DFT results

Within HISS, CuGePS (R3m) (+1.12% shear strain between [1-100] and [11-20]) (remark: doubtful) is found to have a calculated smallest direct gap of 1.154 eV. Within GGA-PBEsol, WRu$_2$Cu (Fm$\bar{3}$m, no. 225) is found to have a Poisson's ratio (Hill average) of 0.375.